Simulation summary

AsGa, missing Ga atom (v(Ga)), charge -1, spin 1, about C3v symmetry, nucleus: As with 4 Ga at 2.45 to 2.47 Å, 4.12 Å from the atom with the most spin, mean of 3 alike | DD-PBE0 on HSE06 geometries (remark: probably depends on the cell's size; the isotropic part lacks core polarization) | ⁷⁵As isotropic hyperfine coupling constant a_iso 4.01 MHz | ⁷⁵As anisotropic hyperfine constant b (A∥ = a + 2b) 5.92 MHz